DFT results

Compound & Symmetry & System & experiment & Method & Result \\
\hline
Cs2K7 & R-3m & (0001) surface & - & r²SCAN & surface energy σ 0.1 J m-2 \\
tetragonal LiMnZn$_6$ & P4/mmm & - & - & r²SCAN & maximum magnetic moment on an individual atom 3.58 μ_B; magnetization 0.00 T; absolute spin polarisation at the Fermi level 0.00 %; energy gain of the FM state over the most stable alternative spin configuration -23 meV per magnetic atom \\
monoclinic Ga$_2$S$_3$ & - & - & band gap 2.8 eV & HSE & calculated VBM–CBM gap 3.1 eV \\
cubic NiRuTh$_2$ (311) & Fm$\bar{3}$m & no spin & - & r²SCAN & surface energy σ 1.0 J m-2 \\